Simulation summary

Within AM05, orthorhombic BAlIn$_2$N$_3$P (Amm2) (remark: doubtful: the gap is so narrow that the bands may be inverted) is found to have a hole mass (harmonic mean over directions) of 0.485 m_e. Within PBEsol, HfTi2SnC4 (P3m1) is found to have a hole mass (harmonic mean over directions) of 0.492 m_e, a shear modulus (Hill average) of 50.36 GPa, a Young's modulus (Hill average) of 136.2 GPa, an elastic constant C11 of 247.2 GPa and an elastic constant C12 of 149.2 GPa. Within WC, trigonal MgZn$_2$F$_6$ (P-31m) is found to have a hole mass (harmonic mean over directions) of 2.151 m_e. Within r²SCAN, monoclinic In$_3$Ga$_3$Sb$_2$AsP$_3$ (Cm) is found to have a hole mass (harmonic mean over directions) of 0.123 m_e, a highest zone-centre vibration of the computed cell of 338.3 cm⁻¹ and an energy of mixing from In3Ga3Sb2P4 and In3Ga3Sb2As4 in the Cm structure of 0.851 meV/atom. rhombohedral Mg$_2$CdZnO$_4$ (R3m) was studied in r2SCAN+D3(BJ), where its hole mass (harmonic mean over directions) equals 1.170 m_e. Within PBEsol, rhombohedral LiPbSeI (R3m) is found to have a hole mass (harmonic mean over directions) of 0.680 m_e, a shear modulus (Hill average) of 15.38 GPa, a Young's modulus (Hill average) of 39.47 GPa, an elastic constant C11 of 50.54 GPa and an elastic constant C12 of 20.79 GPa. SrMgS2O8 (R-3) was studied in PBEsol (remark: doubtful), where its hole mass (harmonic mean over directions) equals 3.033 m_e. Within HSE06, cubic Ba$_2$AlTaO$_6$ (Fm-3m) (remark: doubtful) is found to have a hole mass (harmonic mean over directions) of 1.186 m_e. monoclinic Sr$_2$TlInCl$_2$Br$_4$ (Pm) was studied in vdW-DF3-opt1, where its hole mass (harmonic mean over directions) equals 2.020 m_e and its energy of mixing from SrInClBr2 and SrTlClBr2 in the P21/m structure equals -0.237 meV/atom. Within PBEsol, tetragonal ordered Mg$_{0.5}$Zn$_{0.5}$Se (I-42d) is found to have a hole mass (harmonic mean over directions) of 0.350 m_e, a shear modulus (Hill average) of 20.04 GPa, a Young's modulus (Hill average) of 53.72 GPa, an energy relative to the P-4m2 structure of -5.24 meV/atom and a Poisson's ratio (Hill average) of 0.341. Within rev-vdW-DF2, triclinic PtSe$_2$Br$_6$ (P-1) (remark: doubtful) is found to have a hole mass (harmonic mean over directions) of 0.713 m_e. orthorhombic Cs$_2$PdPt$_2$Se$_4$ (Fmmm) was studied in r²SCAN, where its hole mass (harmonic mean over directions) equals 1.009 m_e, its highest zone-centre vibration of the computed cell equals 236.4 cm⁻¹ and its energy of mixing from Cs2Pt3Se4 and Cs2Pd3Se4 in the Fmmm structure equals -4.3 meV/atom. β-CsSiH$_3$ was studied in r²SCAN, where its hole mass (harmonic mean over directions) equals 1.093 m_e, its shear modulus (Hill average) equals 5.54 GPa, its Young's modulus (Hill average) equals 14.15 GPa, its Poisson's ratio (Hill average) equals 0.278 and its longitudinal speed of sound in a polycrystal equals 2.649 km/s. Within SOGGA, rhombohedral MgZn$_4$S$_4$Se (R3m) is found to have a hole mass (harmonic mean over directions) of 0.401 m_e. Within MS1, tetragonal NaGaSnO$_4$ (I-4) is found to have a hole mass (harmonic mean over directions) of 1.308 m_e. Na4AuI2Cl (P2/m) was studied in r2SCAN+D4, where its hole mass (harmonic mean over directions) equals 0.812 m_e and its highest zone-centre vibration of the computed cell equals 198.3 cm⁻¹. ZrTiSnS6 (P3m1) was studied in r2SCAN+D3(BJ), where its hole mass (harmonic mean over directions) equals 0.919 m_e. monoclinic PbSbO$_2$F (P2$_1$/m) was studied in MS-PBEl (remark: doubtful), where its hole mass (harmonic mean over directions) equals 1.516 m_e. rhombohedral RbCd$_2$BO$_3$BrCl (R3) was studied in r²SCAN, where its hole mass (harmonic mean over directions) equals 2.195 m_e, its highest zone-centre vibration of the computed cell equals 1241 cm⁻¹ and its energy of mixing from RbCd2BO3Br2 and RbCd2BO3Cl2 in the R32 structure equals -0.443 meV/atom. BeCd3S2Te2 (R3m) was studied in r²SCAN, where its hole mass (harmonic mean over directions) equals 0.315 m_e. Within TM, rhombohedral MgSnAsSb (R3m) is found to have a hole mass (harmonic mean over directions) of 0.134 m_e. orthorhombic Cs$_4$Na$_2$Li$_2$Te$_3$Se (Fmm2) was studied in r²SCAN, where its hole mass (harmonic mean over directions) equals 0.935 m_e, its highest zone-centre vibration of the computed cell equals 259.2 cm⁻¹ and its energy of mixing from Cs2NaLiTe2 and Cs2NaLiSe2 in the P-4m2 structure equals 7.920 meV/atom. tetragonal LaYCu$_2$O$_2$Te$_2$ (P4mm) was studied in r²SCAN, where its hole mass (harmonic mean over directions) equals 0.466 m_e. Within SG4, monoclinic BaCaLaNbO$_6$ (Cm) (remark: doubtful) is found to have a hole mass (harmonic mean over directions) of 1.611 m_e. Within mBJ, tetragonal LiBeP (P4/nmm) (+1.5% strain applied along the [001] axis) is found to have a hole mass (harmonic mean over directions) of 0.409 m_e. Within PBEsol, Rb5InC2O6F2 (Pm) (remark: doubtful) is found to have a hole mass (harmonic mean over directions) of 1.916 m_e. Within PBEsol, rhombohedral TlCd$_2$BO$_3$BrCl (R3) (remark: doubtful) is found to have a hole mass (harmonic mean over directions) of 2.921 m_e. Within PBEsol, monoclinic Ag$_2$CdGeS$_3$Se (Cm) (remark: doubtful: the gap is so narrow that the bands may be inverted) is found to have a hole mass (harmonic mean over directions) of 0.163 m_e. Y₂ScAlS₆ (R3) was studied in r²SCAN, where its hole mass (harmonic mean over directions) equals 0.556 m_e. Within mTASK, monoclinic Sc$_2$InAlN$_4$ (P2/m) (remark: doubtful) is found to have a hole mass (harmonic mean over directions) of 0.475 m_e. Within r²SCAN, trigonal CdGeTeO$_6$ (P312) is found to have a hole mass (harmonic mean over directions) of 1.188 m_e. Within r2SCAN+D3(BJ), Sn₂STeSe₂ (Cm) (remark: doubtful) is found to have a hole mass (harmonic mean over directions) of 0.615 m_e.